Computed values

[r²SCAN ΔSCF on HSE06 geometries] amorphous Al2O3 layer on beta-Ga2O3(-201), mean line of the regular Ga atoms inside the β-Ga2O3 in a stack (remark: one small model of the interface; the glass has partly ordered): difference of the Ga 2p binding energy from that of gaseous GaCl3 (the solid's counted from the valence band maximum of β-Ga2O3, and the gas's from the vacuum level) = -10.65 eV
[r²SCAN ΔSCF on HSE06 geometries] amorphous SiO2 layer on beta-Ga2O3(-201), mean line of the regular Ga atoms inside the β-Ga2O3 in a stack (remark: one small model of the interface): difference of the Ga 2p binding energy from that of gaseous GaCl3 (the solid's counted from the valence band maximum of β-Ga2O3, and the gas's from the vacuum level) = -10.66 eV
[PBEsol ΔSCF on HSE06 geometries] As-terminated GaAs(001) capped with Al2O3, mean line of the regular Ga atoms inside the GaAs in a stack (remark: one small model of the interface): offset of the GaAs-VBM-referenced Ga 2p binding energy from the vacuum-referenced value for GaCl3 vapor = -9.17 eV
[r²SCAN ΔSCF on HSE06 geometries] SiO2 on the polar faces of GaN, mean line of the regular Ga atoms inside the GaN in a stack (remark: one small model of the interface): offset of the GaN-VBM-referenced Ga 2p binding energy from the vacuum-referenced value for GaCl3 vapor = -10.52 eV
[HSE06 ΔSCF] Ga-terminated GaAs(001) capped with HfO2, mean line of the regular Ga atoms inside the GaAs in a stack (remark: one small model of the interface): offset of the GaAs-VBM-referenced Ga 2p binding energy from the vacuum-referenced value for GaCl3 vapor = -9.62 eV
[HSE06 ΔSCF] amorphous Al2O3 on amorphous In3GaZn2O8, mean line of the regular Ga atoms inside the amorphous In3GaZn2O8 in a stack (remark: one small model of the interface): offset of the Ga 2p binding energy, referenced to the amorphous In3GaZn2O8 VBM, from the vacuum-referenced value for GaCl3 vapor = -10.93 eV
[PBEsol ΔSCF on HSE06 geometries] Si3N4/GaN structure with polar interfaces, mean line of the regular Ga atoms inside the GaN in a stack (remark: one small model of the interface): offset of the GaN-VBM-referenced Ga 2p binding energy from the vacuum-referenced value for GaCl3 vapor = -10.24 eV
[HSE06 ΔSCF] commensurately strained Al0.25Ga0.75As on (001) GaAs, mean line of the regular Ga atoms inside the Al0.25Ga0.75As in a stack (remark: one small model of the interface; the alloy is an ordered stand-in; includes this model's interface dipole): offset of the GaAs-VBM-referenced Ga 2p binding energy from the vacuum-referenced value for GaCl3 vapor = -9.64 eV